| crystal | case | theory | remark | result |
|---|---|---|---|---|
| Mg_4 cluster on the hydroxylated (-111) surface of monoclinic HfO2 with 2.3 nm⁻² terminal OH and 2.3 nm⁻² bridging OH | energetically preferred 3D or upright adsorption geometry | r²SCAN+rVV10 | may include a change of the surface itself | shortest Mg-Mg distance within the cluster 2.85 Å; shortest distance to a surface O atom 1.96 Å; net Hirshfeld spin moment on the cluster 0.0 μB; adhesion energy against the free cluster frozen in this shape (positive if bound) 4.04 eV |
| cluster of 2 Mg atoms on a single layer of 1T-HfS2 | most stable horizontal arrangement | r²SCAN+rVV10 | the program warned about an electronic state | shortest Mg-Mg distance within the cluster 3.15 Å; shortest distance to a surface S atom 2.52 Å; net Bader charge on the cluster 2.29 e; net Hirshfeld spin moment on the cluster 0.0 μB; adhesion energy against the free cluster frozen in this shape (positive if bound) 2.61 eV |